Task: estimate the PBE0-D3(BJ)/SMD//B3LYP-D4 with 12 explicit outer waters result for the complexation reaction [Zr(OH)4(H2O)2] + CH4N2O ⇌ [Zr(CH4N2O)(OH)4(H2O)] + H2O in aqueous medium (ligand, in any protonation state: urea) (remark: not checked against measurements, and ωB97M-V/SMD's mean absolute error on binding constants is 1.8 log units).
Answer: log10(K_eq) at T = 25 °C 1.0

Q: What does r²SCAN-D4//ωB97X-D3(BJ) give for the gas-phase dissociative ionization e⁻ + α-terpinene → C9H13⁺ (SMILES C[CH]C1=CC=C(C)CC1) + CH3 + 2 e⁻ (parent molecule: 1-isopropyl-4-methyl-1,3-cyclohexadiene)?
A: The thermochemical threshold at 0 K is 8.65 eV.

Q: What does HSE06-D3(BJ)//r²SCAN+rVV10 give for the reaction Mo(cht)(CO)3 → Mo(cht)(CO)2* + CO (Mo(cht)(CO)3 = tricarbonyl(cycloheptatriene)molybdenum) on a-SiO2 with an OH site density of 4.1 sites/nm² (supercell area of 1.45 nm²) (remark: r2SCAN+rVV10 missed its lab check on barriers; one patch of a glass that a learned potential made; the slab has a lower form)?
A: The activation barrier from the adsorbed state is 1.84 eV and the apparent barrier (transition state vs. separated reactants) is 0.57 eV.

Task: estimate the rev-vdW-DF2//r²SCAN+rVV10 result for the reaction PH3(g) → PH2* + H* (dissociative adsorption) at the two atoms of one dimer (bare Si and bare Si) on clean Si(001)-2x1, one As in the nearest non-bonded like site of the top layer (surface supercell of 2.36 nm²) (remark: r2SCAN+rVV10 missed its lab check on barriers).
Answer: apparent activation energy (TS relative to the separated reactants) -0.42 eV and backward reaction barrier 1.78 eV

Task: estimate the DD-PBE0 result for a-Ga-Zn-O (Ga:Zn = 1:5) containing an H_i defect (remark: a learned potential made the glass; not checked against measurements).
Answer: standard deviation over sites of the lowest single-hop barrier for proton transfer to another O, charge +1 0.28 eV and lowest single-hop barrier, standard deviation over sites (q = -1, H moves among the metals) 0.34 eV

Task: estimate the harmonic transition-state theory on r²SCAN+rVV10//rev-vdW-DF2 result for cleavage of iodine from surface-bound SiI2, with SiI and I both staying adsorbed, on NbSi2(10-12) terminated by silicon (remark: the same calculation in rev-vdW-DF2 missed its lab check on barriers).
Answer: log10 of the reactive uptake coefficient per gas-surface collision at T = 300 °C 0.0

Q: What does ωB97M-V/C-PCM//B3LYP-D4 with no outer waters and a literature proton hydration energy give for the aqueous half-reaction [Ru(C4H4O6)(H2O)4]⁺ + e⁻ ⇌ [Ru(C4H4O6)(H2O)3] + H2O (ligand, in any protonation state: L-tartrate) (remark: the same calculation in ωB97M-V/SMD missed its lab check)?
A: The standard potential E° vs. SHE is 0.52 V.

Q: What does PBE0-D3(BJ) on r²SCAN+rVV10 geometries give for one H2 molecule in amorphous Si46N32C26H28 (SiCN:H, [H] = 21 at.%) (one simulation cell's bottleneck, Si11C5N6 ring, centered 1.87 Å from the closest atom of the pristine glass, closest contact H···H = 1.88 Å) (remark: not checked against measurements; the glass is a bond-switching model; for the intact gas, which may also react with the glass)?
A: The overall permeation barrier along the optimal minimum-energy path (MEP) through the glass, referenced to the isolated gas species is 0.13 eV and the bottleneck energy of the easiest diffusion path through the glass, relative to the most stable site is 0.32 eV.

Q: What does rev-vdW-DF2 give for one Ta atom on suspended single-layer 1H-TaS2 with one O substituting for S on the upper side (landing site when arriving from above, periodic 48-atom sheet)?
A: The WF, atom side is 5.39 eV.

Q: What does RPBE give for an O vacancy near the interface of SiO2 on polar GaN surfaces (3.0 Å into the amorphous SiO2 from interface 1, the Ga face, (0001), of GaN against SiO2, total charge 0, reaction: Si-Si + H2 → Si-H + H-Si) (remark: one path at one site in one model; may include a change elsewhere in the stack; not checked against measurements)?
A: The activation barrier in the forward direction is 2.53 eV, the activation energy for the reverse reaction, E_a,r is 2.41 eV and the reaction energy (negative = exothermic) is 0.12 eV.

Q: What does optB88-vdW//rev-vdW-DF2 give for the reaction Ni(Me-amd)* → Ni* + Me-amd* on Ni(111) (Me-amd: N,N'-dimethylacetamidinate) (remark: the same calculation in rev-vdW-DF2 missed its lab check)?
A: The activation energy (E_a) relative to the adsorbed reactant state is 0.40 eV.

Task: estimate the LAK on r²SCAN geometries result for a Zn atom (bonded to 5 O at 1.97 to 2.48 Å) in amorphous 2:1:3 indium-gallium-zinc oxide (pristine, quenched model 2) (remark: such values missed their lab check; a learned potential made the glass).
Answer: zinc-67 quadrupolar coupling C_Q 16.6 MHz

Q: What does ωB97M(2)//PBE0-D3(BJ) give for gaseous NiCl2(PH3) (remark: a ground state's spin is unsure)?
A: The ΔE(BS singlet − triplet) is -11.2 kJ/mol.

Q: What does r²SCAN+rVV10 give for the added Zr atom (originally bonded to 6 F) carrying 1 OCH3 (the surface has 1 F fewer) on β-ZrF4(100) with one added ZrF4 unit (1.54 nm² cell) (remark: a state may be metastable)?
A: The atomic charge of Zr from Bader analysis is 2.84 e, the total Bader charge on the ligands is -0.58 e, the outward displacement Δz of the zirconium atom is -0.02 angstrom, the smallest bond length linking the zirconium atom to the surface is 2.07 angstrom and the number of surface bonds retained by the Zr atom is 3.

Task: estimate the transition-state theory on HSE06-D3(BJ)//r²SCAN+rVV10 result for the reaction O-H* + Hf(NMe2)4 → O-Hf(NMe2)3* + HNMe2 (Hf(NMe2)4 = tetrakis(dimethylamido)hafnium) at a full inhibitor layer of acetic acid (bound by AcOH + OH* → C2H3O2* + H2O; 4.1 per nm²), less one molecule per cell, on amorphous MoO3 slab with a surface OH density of 4.1 per nm², modeling the native oxide on molybdenum (1.46 nm² supercell, gas pressure 10 Pa) (remark: not checked against measurements; a structure isn't fully relaxed; from a constrained structure, not a true saddle; its electronic state is in doubt; one patch of a glass that a learned potential made; the reference layer relaxed to a lower form; the true top may be higher; with estimated vibrations).
Answer: lg(r_net / s⁻¹) per site, competing pathways excluded, T = 150 °C 4.1, lg(r_net / s⁻¹) per site, competing pathways excluded, T = 250 °C 4.1 and lg(r_net / s⁻¹) per site, competing pathways excluded, T = 350 °C 4.0

Q: What does r²SCAN (VASP) give for substitutional Fe on the Ga site at the (111) intrinsic stacking fault in GaAs in F-43m (charge state 0)?
A: The local magnetic moment on Fe in the site adjacent to the fault plane is 3.57 μB and the m_Fe away from the fault (bulk-like site) is 3.57 μB.